DFT results

W substituting for Al at the Σ5 (310)[001] symmetric tilt grain boundary in L12 Al3Sc (0.95 solute atoms per nm²) was studied in r²SCAN + Landauer transport (remark: this method missed its lab check on pure metals' clean boundaries; may not be converged), where its segregation-induced change in GB specific resistance equals 0.11 fΩ m², its resistance–area product (RA) equals 1.90 fΩ m², its mean electron reflectance equals 52.3 % and its Landauer–Büttiker conductance per unit area equals 0.2759 ×10¹⁵ S/m².
One impact of a neutral 25 eV Cl atom on F-terminated Si(100)-(2×1) (one F per dimer atom) (incident along the normal, aimed at a point 0.1 Å from the highest Si atom, on a line that passes 0.59 Å from F 1.5 Å above the top and 0.10 Å from Si at the top, slab at 0 K) was studied in RPBE on r²SCAN geometries (remark: not checked against measurements; one trajectory, not a mean), where its ΔE_final of the relaxed Cl-holding slab and everything that left it, at rest, relative to the untouched slab plus free Cl equals 1.73 eV.
V_As+H near the interface of Al2O3 and Ga-terminated GaAs(001) (1.7 Å into the GaAs from interface 1, the upper cation-terminated (001) face of GaAs against Al2O3) was studied in DFT-HSE06 (remark: one site in one model; one charge is only metastable; the glass itself may hold the carrier; the passivant doesn't stay bonded at the defect; includes a wider rearrangement of the stack; its depth differs with its charge; this method missed its lab check), where its trap energy ET − EV for the 0/-1 transition, with respect to the GaAs valence band equals 2.17 eV.
Within optB86b-vdW, a bilayer of H-MoSTe (S-Mo-Te from the bottom) on H-MoSTe (Te-Mo-S from the bottom) sliding from AbA BcB to AbA CaC stacking (sites lettered from the bottom, anions in capitals) (remark: not checked against measurements; sensitive to the choice of valence shells) is found to have an interlayer binding energy Eb of 25.73 meV/Å^2, a sliding activation barrier Ea of 18.56 meV per unit cell, an area-normalized sliding barrier of 1.922 meV/Å^2 and a maximum interfacial shear stress between the sliding layers of 503 MPa.
Within r²SCAN ΔSCF on HSE06 geometries, an O atom (bonded to 2 Hf at 2.05 to 2.21 Å and 2 Zr at 2.14 to 2.83 Å; 4.9 Å from the defect's centre; 2.8 Å into the amorphous Hf0.5Zr0.5O2 from the interface) at an O vacancy (charge +2; 5.6 Å into the amorphous Hf0.5Zr0.5O2 from the interface) in a stack of amorphous Hf0.5Zr0.5O2 on an amorphous SiO2 substrate (remark: atoms' shifts narrowly missed their lab check; one small model of the interface; includes a wider rearrangement of the stack) is found to have a core-level shift (CLS) of O 1s from its mean binding energy inside the pristine (defect-free) amorphous Hf0.5Zr0.5O2 of 0.09 eV.
an extra Nb atom in hydrogenated amorphous silicon carbonitride (SiCN:H) with 39% H (charge 0, mean over cells) was studied in DFT-r2SCAN (remark: the glass is a bond-switching model), where its Bader charge of Nb in the initial-state minimum before the hop equals 1.74 e, its M_tot at the migration IS equals 1 μB, its dNN(Nb) in the initial state of migration equals 1.89 angstrom and its E_strain of the glass (initial state of migration) equals 7.88 eV.
Within PBEsol ΔSCF on r²SCAN+rVV10 geometries, a Hf atom (bonded to 4 N, and to N of the surface) of intact adsorbed Hf(NMe2)4 on bare (10-10) β-Si3N4 (coverage 0.76 per nm²) (remark: its lab check passed, but had no case like this; its calibration, in a metal, may not carry over; at best metastable, as a reacted form is lower; a bond of the surface opens; less sure, as electrons probably drifted into a level that the hole pulls down; less sure for a transition metal in a compound) is found to have a Hf 4f7/2 core-level binding energy (CLBE, from the surface's pre-adsorption vacuum level, aligned to one measured peak) of 22.30 eV.
an adsorbed rhodium cluster of 2 atoms on clean IrO2(110) (unreacted with the surface) was studied in DFT-PBEsol (remark: the same calculation in r2SCAN+rVV10 missed its lab check; may include a change of the surface itself; the thin slab distorts), where its energy of the heaped or upright form relative to the flat-lying form equals 3.61 eV.
Within PBEsol on HSE06 geometries, the Sr_Hf–Ti_Hf center in monoclinic HfO2 (charge -1, spin 1/2, about C1 symmetry, nucleus: O with 3 Hf at 2.05 to 2.12 Å, 2.68 Å from the atom with the most spin) (remark: this charge is never the stable one; the sign means little, as η is near 1) is found to have a ¹⁷O CQ of 0.52 MHz.
gaseous Si(OMe)3(Me-amd) (name: (N,N'-dimethylacetamidinato)trimethoxysilane) was studied in B2GP-PLYP-D3(BJ)//ωB97X-D3(BJ) (remark: not checked against measurements; the ion is at best metastable; a dipole-bound anion wouldn't show in this basis), where its adiabatic EA equals -0.66 eV.
An O atom (bonded to 2 In and 2 Ga at 1.92 to 2.34 Å) in amorphous indium gallium oxide with an atomic In:Ga ratio of 1:2 (defect-free, quenched sample 5) was studied in HSE06 on r²SCAN geometries (remark: such values missed their lab check; a learned potential made the glass), where its oxygen-17 quadrupolar coupling C_Q equals 4.77 MHz.
Re (P63/mmc) (in shear on (0001) along [2-1-10], other stresses relaxed) was studied in RPBE (remark: in r2SCAN the structure is unstable, or nearly so, even before it's strained), where its shear stress (true) at 1.4% applied shear strain equals 2.20 GPa, its shear stress (true) at 3.5% applied shear strain equals 5.44 GPa, its shear stress (true) at 7% applied shear strain equals 10.6 GPa, its shear stress (true) at 10.5% applied shear strain equals 14.8 GPa, its shear stress (true) at 12.2% applied shear strain equals 16.0 GPa and its shear stress (true) at 14% applied shear strain equals 16.2 GPa.
a wurtzite Al0.86B0.14N(0001) film sandwiched between N-terminated NbN(111) electrodes under short-circuit conditions (8 cation planes thick, ordered alloy with zigzag chains of the rarer cation, rock-salt NbN strained to fit the film, single domain) was studied in r²SCAN+rVV10 (remark: this method missed its lab check; an electrode reconstructed; an interface reacted; includes any change in the interface's bonding), where its electron barrier with polarization pointing away from the electrode minus that with it pointing toward the electrode equals 0.95 eV and its effective screening length λ_eff equals 0.031 angstrom.
Within PBE0-D3(BJ)/SMD//B3LYP-D4, the aqueous cleavage of the Si-N bond of Si(NH2)3-NH2 (a cluster model of silicon nitride) by acid hydrolysis with H3O⁺ (2 further explicit waters, etchant at 1 mol/L, an alternative to the lowest path found, associative path) (remark: this method missed its lab check; ωB97M-V's Si-N barriers are far below those from measured etch rates) is found to have a largest free energy barrier at 25 °C measured from the reactants or any preceding minimum of 36.3 kJ/mol.
polar orthorhombic (Pca21) Hf0.5Zr0.5O2 with Mg on 6.25% of the cation sites and compensating vacancies on 3.12% of the O sites ((001) film at -2% biaxial strain, one quasi-random Hf15Zr15Mg2O62 cell, uniform polarization reversal with oxygen crossing the cation planes, through Pbcm) was studied in DFT-PBEsol (remark: not checked against measurements), where its activation barrier for ferroelectric switching equals 138.8 meV per formula unit, its relative energy of the reversed state (initial state = 0, dopants not redistributed) equals 16.9 meV per formula unit and its half of the polarisation reversal 2P_s along the c-axis equals 69.6 μC cm⁻².
Within DFT-r2SCAN, an interstitial Al solute atom in amorphous Si:H with c_H = 10 at.% (charge +1, mean over cells) (remark: a learned potential made the glass; a saddle is unconfirmed) is found to have a transition-state strain energy of the glass matrix for migration of 0.11 eV.